Calculated properties

## hydrogen-passivated Ge(100)-2×1 surface with a single H on every dimer atom, surface Ge atom (bonded to 3 Ge, and to Hf of the adsorbate; 0.2 Å above the adsorbate-free surface's top heavy atom) beside the adsorbed product of the step Ge-H* + Hf(NMe2)4 → Ge-Hf(NMe2)3* + HNMe2, surface coverage 0.78 nm⁻²
r2SCAN on r2SCAN+rVV10 geometries results
remark: the product may have lower forms
Bader charge of Ge (ground state): -0.33 e
Bader charge of Ge (with the core hole, counting its charge): -0.58 e

## Si₀.₅Ge₀.₅(100) surface with OH bound to the Si atom and H to the Ge atom of each dimer, on alternating sides of the row, surface Ge atom (bonded to H, 2 Ge and Si; 1.5 Å below the surface's top heavy atom)
r2SCAN on r2SCAN+rVV10 geometries results
remark: one random arrangement of the alloy
Bader charge of Ge (ground state): 0.20 e
Bader charge of Ge (with the core hole, counting its charge): -0.18 e